Computed values

According to vdW-DF2, CrSnO2 [P63/mmc] has a spin polarization around the Fermi energy of 28.89 % and a max. atomic spin moment ms of 2.793 μB. According to SOGGA, the Li_i (q = 0) defect in GdH3 [No. 165] (24-atom cell) (remark: doubtful) has a spin polarization around the Fermi energy of -67.25 %. At the r²SCAN level, the (11-20) face of FeCo2Ni2 [No. 160] (3.7 Å film) (remark: doubtful) shows a spin polarization around the Fermi energy of -63.01 %. According to LDA, the (001) surface of GdP [Fm-3m] (11.3 Å film) (remark: doubtful) has a spin polarization around the Fermi energy of 32.42 %. At the mBEEF level, a neutral Ti-on-Mg antisite (site 2 of 2) in Mg7TiH16 [Fm-3m] (24-atom cell) (remark: doubtful) shows a spin polarization around the Fermi energy of -12.77 %. According to GGA-PBEsol, the (101) surface of RbMnP [P4/nmm] (14.5 Å film) (remark: doubtful) has a spin polarization around the Fermi energy of -31.26 %. At the r²SCAN level, the V_F (q = 0) defect in K2RuF6 [No. 164] (27-atom cell) shows a spin polarization around the Fermi energy of -99.52 %. According to r2SCAN+rVV10, the (101) face of FeAuZn [No. 129] (11.3 Å film) (remark: doubtful) has a spin polarization around the Fermi energy of -29.67 %. According to LDA, the (110) surface of RhNiCu4 [P4/mmm] (3.6 Å film) has a spin polarization around the Fermi energy of -42.71 % and a max. atomic spin moment ms of 0.462 μB. According to r²SCAN, the (0001) face of Fe6Ga [No. 166] (17.1 Å film) (remark: doubtful) has a spin polarization around the Fermi energy of -21.30 %. At the GGA-PBEsol level, Y3RhO7 [No. 20] (remark: doubtful) shows a spin polarization around the Fermi energy of -47.69 %. According to r²SCAN, Sr2NiZn2P3 [No. 194] (remark: doubtful) has a spin polarization around the Fermi energy of -22.80 %. According to r²SCAN, the V_Ni (q = 0) defect in NiCu3 [No. 123] (32-atom cell) has a spin polarization around the Fermi energy of -20.75 %, a total spin moment per cell of 1.583 μB and a max. atomic spin moment ms of 0.522 μB. According to TM, the Mn_V defect in B2 VRu (6.25% Mn) has a spin polarization around the Fermi energy of 30.06 %, a total spin moment per cell of 12.07 μB and a max. atomic spin moment ms of 3.544 μB. At the r²SCAN level, Pt substituting for Fe in Fe2Al3Si [Fd-3m] (1 in 8) shows a spin polarization around the Fermi energy of -0.64 % and a max. atomic spin moment ms of 1.384 μB. According to LDA, the Ti_Mn defect in Cu3Au-type MnPt3 (1 in 8) has a spin polarization around the Fermi energy of 37.93 %, a total spin moment per cell of 28.74 μB and a max. atomic spin moment ms of 3.626 μB. At the TASK level, Ba3ScTi2O9 [No. 164] (remark: doubtful) shows a spin polarization around the Fermi energy of -50.22 %. According to GGA-PBEsol, the (100) surface of LaMn2SiN [Cmcm] (3.8 Å film) (remark: not the ground state; doubtful) has a spin polarization around the Fermi energy of -38.97 %. At the r2SCAN+D3(BJ)-ATM level, the P_C defect (next to 3 V and 3 Zr) in Zr3VIn2C2 [No. 156] (1 in 8) shows a spin polarization around the Fermi energy of -0.03 % and a max. atomic spin moment ms of 1.391 μB. At the TM level, GdNiO3 [No. 167] shows a spin polarization around the Fermi energy of 17.20 % and a max. atomic spin moment ms of 6.759 μB. At the r²SCAN level, the Co_Pt defect (next to 4 Al, 4 Ni and 4 Pt) in Pt4Ni3Al2 [No. 12] (1 in 16) shows a spin polarization around the Fermi energy of -39.92 %, a total spin moment per cell of 9.033 μB and a max. atomic spin moment ms of 1.798 μB. According to r²SCAN, C15 LaCo2 [Fd-3m] (remark: doubtful: two programs disagree under PBEsol) has a spin polarization around the Fermi energy of -48.75 %. At the rVV10 level, a two-dimensional (2D) nanosheet of TiCo2Se3 [No. 11] (1 layer) shows a spin polarization around the Fermi energy of -61.59 % and a max. atomic spin moment ms of 1.547 μB. According to HSE, the V_Cs (q = 0) defect in CsNi2F6 [No. 141] (36-atom cell) has a spin polarization around the Fermi energy of 99.80 % and a total spin moment per cell of 11 μB.